Computed values

## otherwise H-covered Si(001)-2×1 with rebonded SB steps, reaction GeH3SiH3(g) → GeH3* + SiH3* (dissociative adsorption) at two neighbouring rebonded atoms at a step's foot (bare Si and bare Si), 4.73 nm² cell
RPBE//r²SCAN+rVV10 results
remark: not checked against measurements
adsorption energy of the reactant before it reacts (negative values mean binding): 0.06 eV
ΔE_rxn from the separated reactants to the product, at the most favourable site found: -2.10 eV

## amorphous SiO2 with 4.1 F per nm², etch step (*O)SiF3 + CHF3(g) → *OCHF2 + SiF4(g) (CHF3 breaking the last Si-O back bond; once the site has reacted with 1 HF), at the Si that starts bonded to F at 1.56, F at 1.57, F at 1.57 and O at 1.61 Å, whose 1.61 Å bond breaks, 1.45 nm² cell
HSE06-D3(BJ)//r²SCAN+rVV10 with a ωB97M-V cluster correction results
remark: not checked against measurements; one patch of a glass that a learned potential made; one site of one small amorphous model; the surface is metastable, as it has a lower form
ΔE_ads prior to reaction (< 0 when bound): -0.18 eV
reaction energy from separated reactants to separated products: 0.00 eV
reaction energy ΔE_r (free reactants to adsorbed products, desorption excluded): -0.23 eV
E_des of the gaseous product: 0.23 eV

## fluorinated monoclinic HfO2(-111), with 18.3 F per nm², ligand transfer F* + AlCl(CH3)2 → Cl* + AlF(CH3)2, which hands Cl to a top Hf atom (originally bonded to 5 F and 3 O), 1.31 nm² cell
HSE06-D3(BJ)//r²SCAN+rVV10 results
remark: not checked against measurements; the starting site has a lower form; the surface is metastable, as it has a lower form
ΔE_ads before reaction (negative if bound): -1.58 eV
energy of the adsorbed products relative to the separated reactants, before desorption: -1.08 eV

## clean Ge(001)-2×1, strained by +1.5% in its plane, reaction SiH4(g) → SiH3* + H* (dissociative adsorption) at the two atoms of one dimer (bare Ge and bare Ge), 2.64 nm² cell
HSE06-D3(BJ)//r²SCAN+rVV10 results
remark: not checked against measurements
adsorption energy of the reactant before it reacts (negative values mean binding): -0.48 eV
E_rxn (product vs. separated reactants): -1.60 eV